We ran rev-vdW-DF2 on the reaction MoH2Cp2* + H* → MoH2(Cp)* + CpH* on Mo(110) (remark: this method missed its lab check; an adsorbate's ring lies on the surface, and has nearly left its metal; the saddle is only one stage's, and another may be higher; the barrier may be far too high, as the path may not begin at the reactant's lowest pose; DFT didn't follow the whole path) and found that its transition-state energy relative to the separately adsorbed reactants is 1.10 eV.
When the reaction Ru(C6H6)(chd)* + O* → Ru(cyclo[CH2CHCHCHCHCH])(C6H6)* + OH* on Ru(10-15) precovered with 5.9 O per nm² (1.69 nm² cell, chd: 1,3-cyclohexadiene) is calculated with optB88-vdW//rev-vdW-DF2 (remark: the same calculation in rev-vdW-DF2 missed its lab check on clean surfaces' barriers; the layer rearranges into a higher form than its reference, and a lower one may exist; an adsorbate's ring lies on the surface, and has nearly left its metal; the barrier may be far too high, as the path may not begin at the reactant's lowest pose; the search may have missed a lower arrangement of the layer), the transition-state energy relative to the separately adsorbed reactants is 1.73 eV.